Simulation summary

r2SCAN run on NiFe₂Se₄(110) surface (C2/m), 9.9 Å thick film (remark: doubtful) finished: mean distance to the nearest neighbour = 2.397 Å, distance between the film's outermost nuclei = 9.255 Å, shortest distance between two atoms = 2.341 Å
r2SCAN run on MgScS₂(112̄0) surface (R3̄m), 7.2 Å thick film finished: mean distance to the nearest neighbour = 2.495 Å, distance between the film's outermost nuclei = 5.613 Å, shortest distance between two atoms = 2.460 Å
PBEsol run on Au₃GeSb(010) surface (P1̄), 18.7 Å thick film finished: mean distance to the nearest neighbour = 2.615 Å, distance between the film's outermost nuclei = 17.20 Å, shortest distance between two atoms = 2.466 Å
PBEsol run on Au₃In₅Sn, (010)-oriented slab, t_film ≈ 14 Å, surface ∥ parent {110}_cubic, outermost In → Sb finished: mean distance to the nearest neighbour = 2.812 Å, height between the outermost atoms = 11.75 Å, distance from a replaced site to the nearest atom of the rest of the film = 2.824 Å
PBEsol run on Ba3Zn2Ge4, (110) film, about 8 Å thick (on the ordered crystal's own axes), with Cd for the outermost Zn finished: mean distance to the nearest neighbour = 2.749 Å, height between the outermost atoms = 6.886 Å, distance from a replaced site to the nearest atom of the rest of the film = 2.556 Å
r2SCAN run on MgYNi₂Si₂(101̄0) surface (P3̄m1), 17.4 Å thick film finished: mean distance to the nearest neighbour = 2.461 Å, distance between the film's outermost nuclei = 16.23 Å, shortest distance between two atoms = 2.193 Å
r2SCAN run on Ag₄Cu(110) surface (P4/mmm), 6.1 Å thick film finished: mean distance to the nearest neighbour = 2.739 Å, distance between the film's outermost nuclei = 4.096 Å, shortest distance between two atoms = 2.549 Å
r2SCAN run on Zr₅S₂(001) surface (C2/c), 6.4 Å thick film finished: mean distance to the nearest neighbour = 2.608 Å, distance between the film's outermost nuclei = 5.322 Å, shortest distance between two atoms = 2.576 Å